DFT results

underdense amorphous InGaZnO4 of density 4.75 g/cm³, O atom (neighbours Ga at 1.85 Å (which has 3 O), Ga at 1.88 Å (4 O), In at 2.27 Å (5 O); 2.92 Å from the defect) at an O vacancy (charge +1; the missing O was bonded to 2 Ga and 1 Zn; nearest metals Ga at 1.7 Å, Ga at 1.9 Å, Zn at 2.3 Å, Ga at 3.6 Å and In at 3.8 Å) by r2SCAN (remark: a learned potential made the glass; this form is never the stable one in HSE06) -> site-projected s spin magnetisation (PAW sphere) 0.005 electrons, atomic p spin population (PAW sphere) 0.051 electrons